{"compound": "interstitial-type O defect near the interface of an orthorhombic Hf0.5Zr0.5O2(100) layer on non-crystalline SiO2", "system": "1.2 Å deep in a-SiO2 from interface 1, 1 O + 1 Si bonded in charge state +2, 1 Hf + 1 Si bonded in charge state -2", "method": "HISS", "remark": "one site in one model; a metastable level in HSE06; not converged with the cell's size; the same calculation in HSE06 missed its lab check", "ε(-1/-2) above the valence band of orthorhombic-phase Hf0.5Zr0.5O2 [eV]": 2.60}
{"compound": "V_O near the orthorhombic Hf0.5Zr0.5O2(100)/amorphous Al2O3 interface", "system": "depth 4.6 Å into o-Hf0.5Zr0.5O2 measured from interface 2, 1 Hf + 2 Zr coordination", "method": "TASK", "remark": "one site in one model; the same calculation in HSE06 missed its lab check", "ε(+2/+1) above the valence band of orthorhombic-phase Hf0.5Zr0.5O2 [eV]": 3.17, "ε(+1/0) above the valence band of orthorhombic-phase Hf0.5Zr0.5O2 [eV]": 3.72, "ε(0/-2) above the valence band of orthorhombic-phase Hf0.5Zr0.5O2 [eV]": 4.75}